Computed values

With r2SCAN, we obtain for an O atom (bonded to 4 In; 2.78 Å from the defect) at interstitial H (charge +1; as a hydroxyl; nearest metals In at 2.5 Å, In at 2.6 Å, In at 2.7 Å, In at 2.7 Å and In at 2.7 Å) in In2O3 in the amorphous phase (remark: not checked against measurements; a learned potential made the glass; without the cell's charged background, about 0.2 eV higher per unit of positive charge; with the core hole its sign may differ) an initial-state O 1s binding-energy shift (relative to its element's mean in the defect-free film) of 0.21 eV and an initial-state O 1s binding-energy shift (relative to the same atom without the defect) of -0.19 eV.

Calculations on an O atom (bonded to 1 In and 2 Ga; 3.82 Å from the defect) at interstitial H (charge +1; as a hydroxyl; nearest metals Ga at 2.3 Å, Zn at 2.5 Å, In at 2.6 Å, Ga at 2.8 Å and Zn at 3.4 Å) in InGaZnO4 (amorphous, low density, 5.24 g/cm³) with r2SCAN (remark: not checked against measurements; a learned potential made the glass; includes a lasting rearrangement of the glass; without the cell's charged background, about 0.2 eV higher per unit of positive charge; with the core hole its sign may differ) yield an initial-state O 1s binding-energy shift (relative to its element's mean in the defect-free film) of 0.44 eV and an initial-state O 1s binding-energy shift (relative to the same atom without the defect) of -0.04 eV.

Calculations on an O atom (bonded to 1 Ga and 3 Zn; 3.11 Å from the defect) at interstitial H (charge -1; as H on metal; nearest metals Zn at 1.6 Å, Zn at 1.7 Å, Ga at 2.3 Å, Zn at 2.9 Å and Zn at 3.0 Å) in amorphous In-Ga-Zn oxide (In:Ga:Zn = 1:3:6) with r2SCAN (remark: not checked against measurements; a learned potential made the glass; usually not the lowest form at this charge; without the cell's charged background, about 0.2 eV higher per unit of positive charge; with the core hole its sign may differ) yield an initial-state O 1s binding-energy shift (relative to its element's mean in the defect-free film) of 0.30 eV and an initial-state O 1s binding-energy shift (relative to the same atom without the defect) of 0.05 eV.

Calculations on an O atom (bonded to 3 In; to 4 In without the defect; 1.56 Å from the defect) at interstitial H (charge +1; as a hydroxyl; nearest metals Ga at 2.5 Å, In at 2.6 Å, In at 2.6 Å, Zn at 2.8 Å and In at 2.9 Å) in a-In–Ga–Zn–O with cation ratio In:Ga:Zn = 2:1:1 with r2SCAN (remark: not checked against measurements; a learned potential made the glass; without the cell's charged background, about 0.2 eV higher per unit of positive charge; with the core hole its sign may differ) yield an initial-state O 1s binding-energy shift (relative to its element's mean in the defect-free film) of 0.16 eV and an initial-state O 1s binding-energy shift (relative to the same atom without the defect) of -0.14 eV.

With r2SCAN, we obtain for an O atom (bonded to 2 In and 2 Zn; 2.59 Å from the defect) at interstitial H (charge -1; as a hydroxyl; nearest metals Zn at 2.3 Å, Zn at 2.5 Å, In at 2.8 Å, In at 2.8 Å and Zn at 2.9 Å) in a-In–Ga–Zn–O with cation ratio In:Ga:Zn = 3:1:2 (remark: not checked against measurements; a learned potential made the glass; it may ionize in a larger cell; metals trap two of the electrons, and in HSE06 such forms are almost never as stable as charge +1; without the cell's charged background, about 0.2 eV higher per unit of positive charge; with the core hole its sign may differ) an initial-state O 1s binding-energy shift (relative to its element's mean in the defect-free film) of 0.19 eV and an initial-state O 1s binding-energy shift (relative to the same atom without the defect) of 0.09 eV.

Calculations on an O atom (bonded to 1 In and 3 Zn; 2.96 Å from the defect) at an O vacancy holding one H (charge +1; as H on metal; the missing O was bonded to 1 In, 1 Ga and 2 Zn; nearest metals Ga at 1.7 Å, Zn at 2.1 Å, In at 2.5 Å, Zn at 2.8 Å and Zn at 3.5 Å) in a-In–Ga–Zn–O with cation ratio In:Ga:Zn = 4:2:3 with r2SCAN (remark: not checked against measurements; a learned potential made the glass; without the cell's charged background, about 0.2 eV higher per unit of positive charge; with the core hole its sign may differ) yield an initial-state O 1s binding-energy shift (relative to its element's mean in the defect-free film) of -0.13 eV and an initial-state O 1s binding-energy shift (relative to the same atom without the defect) of 0.28 eV.

With r2SCAN, we obtain for an O atom (bonded to 2 In and 1 Ga; 3.75 Å from the defect) at interstitial H (charge -1; as a hydroxyl; nearest metals In at 2.7 Å, In at 2.7 Å, In at 2.7 Å, Ga at 2.8 Å and In at 3.2 Å) in amorphous InGaO_x (In/Ga = 3/1) (remark: not checked against measurements; a learned potential made the glass; metals trap two of the electrons, and in HSE06 such forms are almost never as stable as charge +1; includes a lasting rearrangement of the glass; without the cell's charged background, about 0.2 eV higher per unit of positive charge; with the core hole its sign may differ) an initial-state O 1s binding-energy shift (relative to its element's mean in the defect-free film) of -0.48 eV and an initial-state O 1s binding-energy shift (relative to the same atom without the defect) of 0.42 eV.

Calculations on an O atom (bonded to 2 In, 1 Ga and 1 Zn; 3.86 Å from the defect) at an O vacancy (charge +2; the missing O was bonded to 1 In and 2 Ga; nearest metals Ga at 2.0 Å, In at 2.4 Å, Ga at 2.6 Å, Zn at 2.6 Å and In at 3.2 Å) in a-In–Ga–Zn–O with cation ratio In:Ga:Zn = 1:2:1 with r2SCAN (remark: not checked against measurements; a learned potential made the glass; includes a lasting rearrangement of the glass; without the cell's charged background, about 0.2 eV higher per unit of positive charge; with the core hole its sign may differ) yield an initial-state O 1s binding-energy shift (relative to its element's mean in the defect-free film) of -0.15 eV and an initial-state O 1s binding-energy shift (relative to the same atom without the defect) of -0.14 eV.